Calculated properties

Ge2SbTeSe2 (space group Pm) by HSE06 (remark: doubtful: it includes the strain energy of another functional's geometry) => energy of mixing from Ge2SbSe3 and Ge2SbTe3 in the P21/m structure 13.94 meV/atom